With r²SCAN+rVV10, we obtain for Au₃Pd₃Te₈ (No. 166) a (ρλ)_max (worst transport axis) of 24.1 ×10⁻¹⁶ Ω m².

Calculations on CaLaNi2Pt6B2 (Cmmm) with r2SCAN yield a (ρλ)_max (worst transport axis) of 32.1 ×10⁻¹⁶ Ω m².